DFT results

## Co5Ga4Al [P4/mmm], (101) surface, 8.3 Å film
r2SCAN meta-GGA results
remark: doubtful: the cell isn't fully relaxed
total magnetic moment per atom: 0.34 μB/atom